Formula  Symmetry  Case  Method  Result
In2Te3  I4_1md  -  r2SCAN  energy at which optical absorption first reaches 10 per micrometre 2.466 eV; R(589 nm) 26.90 %; refractive index at 589 nm 3.140; imaginary part of the refractive index at 589 nm 0.202; refractive index at 193 nm 1.421; imaginary part of the refractive index at 193 nm 1.950
Y2Se3  P-3m1  +0.75% shear strain between [1-100] and [0001]  GW (G0W0@PBEsol)  energy at which optical absorption first reaches 10 per micrometre 2.885 eV; R(589 nm) 26.76 %; refractive index at 589 nm 3.143; imaginary part of the refractive index at 589 nm 0.000; refractive index at 193 nm 2.187; imaginary part of the refractive index at 193 nm 2.191
ZnCd2Mg2S5  Imm2  -  HSE06  energy at which optical absorption first reaches 10 per micrometre 4.306 eV; R(589 nm) 14.43 %; refractive index at 589 nm 2.225; imaginary part of the refractive index at 589 nm 0.000; refractive index at 193 nm 2.974; imaginary part of the refractive index at 193 nm 1.146
AgBC4N4  P-43m  -0.8% biaxial strain parallel to (001)  GAM  energy at which optical absorption first reaches 10 per micrometre 4.713 eV; R(589 nm) 6.282 %; refractive index at 589 nm 1.669; imaginary part of the refractive index at 589 nm 0.000; refractive index at 193 nm 2.006; imaginary part of the refractive index at 193 nm 0.014
HgCN2  P21/c  -  optPBE-vdW  energy at which optical absorption first reaches 10 per micrometre 2.865 eV; R(589 nm) 19.20 %; refractive index at 589 nm 2.559; imaginary part of the refractive index at 589 nm 0.046; refractive index at 193 nm 2.069; imaginary part of the refractive index at 193 nm 1.225
Be7MgS5Se3  P3m1  -  PBEsol  energy at which optical absorption first reaches 10 per micrometre 4.558 eV; R(589 nm) 19.19 %; refractive index at 589 nm 2.559; imaginary part of the refractive index at 589 nm 0.000; refractive index at 193 nm 3.401; imaginary part of the refractive index at 193 nm 2.539
Ag2MgCaCs2S4  C222  -  PBEsol  energy at which optical absorption first reaches 10 per micrometre 3.142 eV; R(589 nm) 18.26 %; refractive index at 589 nm 2.492; imaginary part of the refractive index at 589 nm 0.000; refractive index at 193 nm 1.662; imaginary part of the refractive index at 193 nm 1.314
AlVO3  P6_3/mmc  -  r2SCAN  energy at which optical absorption first reaches 10 per micrometre 3.343 eV; R(589 nm) 10.94 %; refractive index at 589 nm 1.988; imaginary part of the refractive index at 589 nm 0.023; refractive index at 193 nm 2.409; imaginary part of the refractive index at 193 nm 0.899
GeCl3  R-3  P = 3 GPa  evGW0@r2SCAN  energy at which optical absorption first reaches 10 per micrometre 6.905 eV; imaginary part of the refractive index at 589 nm 0.000
cubic double perovskite TaAlSr2O6  -  -  PBEsol  energy at which optical absorption first reaches 10 per micrometre 4.417 eV; R(589 nm) 13.78 %; refractive index at 589 nm 2.181; imaginary part of the refractive index at 589 nm 0.000; refractive index at 193 nm 2.005
Li4CdN2  C2/m  +2.4% biaxial strain in the (0001) plane, other dimensions held  HSE06  energy at which optical absorption first reaches 10 per micrometre 2.882 eV; R(589 nm) 20.96 %; refractive index at 589 nm 2.689; refractive index at 193 nm 1.536; imaginary part of the refractive index at 193 nm 1.534
hexagonal NiSrO3  P6_3/mmc  -  GW (G0W0@HSE06)  energy at which optical absorption first reaches 10 per micrometre 4.427 eV; R(589 nm) 16.40 %; refractive index at 589 nm 2.361; imaginary part of the refractive index at 589 nm 0.000; refractive index at 193 nm 1.177; imaginary part of the refractive index at 193 nm 1.449
GaNaTe2  P-4m2  same cell size and shape as AgGaTe2  WC  energy at which optical absorption first reaches 10 per micrometre 2.376 eV; R(589 nm) 25.02 %; refractive index at 589 nm 2.931; imaginary part of the refractive index at 589 nm 0.428; refractive index at 193 nm 1.586; imaginary part of the refractive index at 193 nm 2.291
HfBaS3  R-3  -  HSE12  energy at which optical absorption first reaches 10 per micrometre 4.010 eV; R(589 nm) 17.57 %; refractive index at 589 nm 2.443; imaginary part of the refractive index at 589 nm 0.000; refractive index at 193 nm 2.528; imaginary part of the refractive index at 193 nm 0.953
AgBGeSe4  I-4  -  PBEsol  energy at which optical absorption first reaches 10 per micrometre 1.683 eV; R(589 nm) 39.32 %; refractive index at 589 nm 3.823; imaginary part of the refractive index at 589 nm 1.392; refractive index at 193 nm 1.744; imaginary part of the refractive index at 193 nm 1.908
Hg2GeSe4  I-42m  -  HSE06  energy at which optical absorption first reaches 10 per micrometre 2.610 eV; R(589 nm) 24.89 %; refractive index at 589 nm 2.971; imaginary part of the refractive index at 589 nm 0.229; refractive index at 193 nm 2.156; imaginary part of the refractive index at 193 nm 1.606